First-principles data

Task: estimate the OFR2 result for Si₃GeC₆ (Cm) (+0.75% biaxial strain in the (100) plane).
Answer: calculated direct band gap 1.064 eV

Q: What does LC-ωPBE give for Au2Ga2Te3Se (C2) (-3.6% biaxial strain in the (001) plane, other dimensions held)?
A: The calculated direct band gap is 4.790 eV.